Simulation summary

bare InP(110), Mo atom (bonded to 2 O and 2 Cl, and to P of the surface) of intact adsorbed MoO2Cl2, coverage 0.68 per nm²; HSE06 ΔSCF on r2SCAN+rVV10 geometries (remark: not checked against measurements; less sure, as electrons probably drifted into a level that the hole pulls down; less sure for a transition metal in a compound); core-level Mo 3d5/2 binding-energy shift (relative to Mo bonded to 2 O and 2 Cl in gaseous MoO2Cl2): -3.24 eV
W(110) with half a monolayer of O adsorbed at three-fold hollows in a (2×1) pattern, Mo atom (in C5MoO5; bonded to 5 C, and to O of the surface) of reacted Mo(CO)6 (split into C5MoO5 (on O) and CO (on W)), at a coverage of 0.88/nm²; r2SCAN ΔSCF on r2SCAN+rVV10 geometries (remark: not checked against measurements; other products may be lower; less sure for a transition metal in a compound); core-level Mo 3d5/2 binding-energy shift (relative to Mo bonded to 6 C in gaseous hexacarbonylmolybdenum, after adding the adsorbate-free surface's work function): -1.67 eV; initial-state part of the Mo 3d5/2 shift (relative to Mo bonded to 6 C in gaseous hexacarbonylmolybdenum, after adding the adsorbate-free surface's work function): 0.41 eV; final-state (screening) part of the Mo 3d5/2 shift (relative to Mo bonded to 6 C in gaseous hexacarbonylmolybdenum, after adding the adsorbate-free surface's work function): -2.08 eV
clean, distorted cubic TaN(100) surface, Mo atom (in ClMoO2; bonded to 2 O and Cl, and to N and Ta of the surface) of the adsorbed product of the step MoO2Cl2 → MoO2Cl* + Cl*, at a coverage of 0.65/nm²; RPBE ΔSCF on r2SCAN+rVV10 geometries (remark: not checked against measurements; the thin slab distorts; the surface is metastable, as it has a lower form; the program warned about the relaxation's electronic state; the slab is probably too thin, so it may be 0.4 eV off; the product may have lower forms; less sure for a transition metal in a compound); core-level Mo 3d5/2 binding-energy shift (relative to Mo bonded to 2 O and 2 Cl in gaseous MoO2Cl2, after adding the adsorbate-free surface's work function): -7.48 eV